Computed values

| crystal | case | functional | remark | result |
|---|---|---|---|---|
| the aqueous cleavage of the Ta-O bond of TaO(OH)2-OTaO(OH)2 (a cluster model of Ta2O5) by HF | 1 further explicit water, etchant at 1 mol/L, a path on which the metal first binds the new group | ωB97M-V/SMD//B3LYP-D4 | this method missed its lab check; the metal has fewer neighbors than in many solids, so may react far more easily than its film; the metal may hold too few waters; ωB97M-V's barriers on metals are below measured ones; forms with a further bridge, which can be much lower, were left out | in vacuo electronic energy contribution to the free energy of activation at 25 °C 39.3 kJ/mol; ΔΔG‡_solv (continuum model, 25 °C) 25.2 kJ/mol; ΔZPE‡ at 25 °C -5.7 kJ/mol; ΔH<sub>therm</sub> contribution to ΔG‡(25 °C) -1.1 kJ/mol; contribution of the entropy of activation to ΔG‡ at 25 °C (−TΔS‡) 0.6 kJ/mol |
| bare Mo(110) | band of the Al-C stretch of CH3 bonded to Al and Mo (mixed with the Mo-C stretch of CH3 bonded to Al and Mo; one mode per cell) at the reacting site after the step AlHMe2 → AlMe2* + H*, 1.1 nm² cell | rev-vdW-DF2 | such values missed their lab check in r2SCAN+rVV10; the product may have lower forms | ω<sub>harm</sub> 449 1/cm |